Simulation summary

clean (0001) face of Al2O3 in the alpha phase, surface Al atom (bonded to 3 O, and to N of the adsorbate; 0.3 Å above the adsorbate-free surface's top heavy atom; one of 3 alike) beside intact adsorbed Hf(NEtMe)4, adsorbed at an areal density of 0.73/nm² by PBEsol ΔSCF on r2SCAN+rVV10 geometries (remark: its lab check passed, but had no case like this; its calibration, in a metal, may not carry over) -> Al 2p3/2 core ionization energy (relative to the vacuum level of the surface with no adsorbate, calibrated using one experimental peak) 77.88 eV